With HSE06, we obtain for W on Zr's site in monoclinic ZrO2 (P21/c) (charge -1, spin 3/2, about C1 symmetry, nucleus: Zr with 7 O at 2.05 to 2.27 Å, 3.18 Å from the atom with the most spin) (remark: hardly checked against measurements for such a metal; the isotropic part lacks core polarization) an anisotropic component (A∥ − A_iso)/2 of the ⁹¹Zr hyperfine tensor of -0.23 MHz.
Calculations on a defect pair of calcium incorporated on the hafnium sublattice and zirconium incorporated on the hafnium sublattice in monoclinic HfO2 (charge -1, spin 1/2, about C1 symmetry, nucleus: Zr with 7 O at 1.95 to 2.30 Å, part of the defect, 3.83 Å from the atom with the most spin) with HSE06 (remark: this charge is never the stable one; the isotropic part lacks core polarization) yield an anisotropic component (A∥ − A_iso)/2 of the ⁹¹Zr hyperfine tensor of -0.09 MHz.
Calculations on a defect pair of gallium incorporated on the hafnium sublattice and hydrogen at an interstitial site in ordered Hf0.5Zr0.5O2 (Pc) (polar orthorhombic phase, Hf and Zr in alternate (001) planes, charge -1, spin 1/2, about C1 symmetry, nucleus: Zr with 7 O at 2.03 to 2.28 Å, 3.28 Å from the atom with the most spin) with DD-PBE0 on HSE06 geometries (remark: this charge is never the stable one; the isotropic part lacks core polarization) yield an anisotropic component (A∥ − A_iso)/2 of the ⁹¹Zr hyperfine tensor of -0.48 MHz.